Fe2ZnAl [I4/mmm], neutral Fe-on-Al antisite, 36-atom cell, from the pure elements
functional: DFT (PBEsol)
energy of formation: 0.72 eV